Simulation summary

Bi$_2$Sr$_4$O in I4mm, zirconium dopant on a strontium site
functional: the study of a defect (r2SCAN+rVV10, against HSE06's band edges)
E$_{form}$ (mid-gap Fermi level, growth conditions favoring the defect): 0.54 eV
defect formation energy E$_f$ (most stable site, E$_F$ at mid-gap, growth conditions favoring the defect): 0.54 eV

Zn$_2$CaN$_2$ in P$\bar{3}$m1
functional: r2SCAN+rVV10
shear modulus: 93 GPa
modulus of elasticity: 227 GPa

Sn$_3$CuBa in I4mm
functional: r2SCAN+rVV10
shear modulus: 27 GPa
modulus of elasticity: 69 GPa

Al$_2$Cu$_4$La in Pnma
functional: DFT (r2SCAN)
ΔE$_f$: -0.33 eV per atom

DyRe2 in P63/mmc, (0001) surface
functional: DFT (r2SCAN)
r²SCAN adsorption energy E$_{ads}$ of molecularly adsorbed CH$_4$: -0.24 eV

Ir$_4$Sm$_3$Si$_4$ in Immm
functional: DFT (r2SCAN)
ΔE$_f$: -1.12 eV per atom

Ag16Cu8PdO4(PO4)7 in P1, (001) surface
functional: DFT (r2SCAN)
specific surface energy: 0.43 J m⁻²

SnMgLa$_2$O$_6$ in P2$_1$/c
functional: hybrid DFT (HSE06)
atomic volume: 12.9 Å³/atom

HP-bismuth oxide
functional: r2SCAN+rVV10
ΔE$_f$: -1.32 eV per atom
measured: Bi2O3 (P21/c): formation enthalpy = -571 kJ/mol (298 K)

ThGdTe$_6$ in Pm
functional: r2SCAN+rVV10
ΔE$_f$: -1.02 eV per atom

SnGa$_2$CdN$_4$ in I$\bar{4}$2m
functional: DFT (r2SCAN)
net spin moment: 0.00 μB/atom

Bi$_2$La$_4$O$_9$(101) surface in P1
functional: DFT (r2SCAN)
specific surface energy: 0.50 J m⁻²

Cu$_{13}$Si$_2$(031) surface in P$\bar{1}$
functional: RPBE
remark: on (031), C next to Cu, O to Si
activation barrier E$_a$ for dissociating gaseous CO$_2$ on the surface, calculated with the RPBE functional: 1.228 eV
transition-state energy E$_{TS}$ for dissociative adsorption of CO$_2$ with the RPBE functional: 1.23 eV

PaCuF$_6$(01$\bar{1}$2) surface in R$\bar{3}$
functional: r2SCAN+rVV10
specific surface energy: 0.26 J m⁻²

ilmenite-type zinc metatitanate
functional: hybrid DFT (HSE06)
atomic volume: 10.3 Å³/atom

Ni$_7$Ta$_2$(40$\bar{3}$) surface in C2/m, spin-unpolarized
functional: DFT (r2SCAN)
electron work function: 4.57 eV